First-principles data

Formula, Functional, Remark, Result
gas-phase reaction AsBr2 → AsBr + Br, a collision-limit estimate on CCSD(T)//PBE0-D3(BJ), not checked against measurements, log10 of an upper bound on the high-pressure rate constant in s⁻¹ at 200 °C -11.2; log10 of an upper bound on the high-pressure rate constant in s⁻¹ at 300 °C -6.5; log10 of an upper bound on the high-pressure rate constant in s⁻¹ at 400 °C -3.2
solution-phase exchange [SbF3(OH)3]⁻ + HF ⇄ [SbF4(OH)2]⁻ + H2O (solvent: water), LC-ωPBE-D3(BJ)/SMD//B3LYP-D4 with no outer waters, "not checked against measurements, and ωB97M-V/SMD's mean absolute error on binding constants is 8.1 log units", decimal logarithm of the equilibrium constant K at 25 °C 6.1